| Compound | Case | Functional | Remark | Sn 3d5/2 binding-energy shift from the gas-phase Sn(NMe2)4 reference (Sn bonded to 4 N) [eV] |
|---|---|---|---|---|
| Si0.5Ge0.5(100)-(2×1), with one H on each dimer atom | Sn atom (in C6H18N3Sn; bonded to 3 N, and to Si of the surface) of the adsorbed product of the step Si-H* + Sn(NMe2)4 → Si-Sn(NMe2)3* + HNMe2, coverage 0.82 per nm² | PBEsol ΔSCF on r²SCAN+rVV10 geometries | not checked against measurements; one random arrangement of the alloy; the product may have lower forms | -1.32 |
| bare monoclinic-phase ZrO2 (-111) substrate | Sn atom (bonded to 4 N, and to 2 O of the surface) of intact adsorbed Sn(NMe2)4, coverage 0.75 per nm² | PBEsol ΔSCF on r²SCAN+rVV10 geometries | not checked against measurements | -0.60 |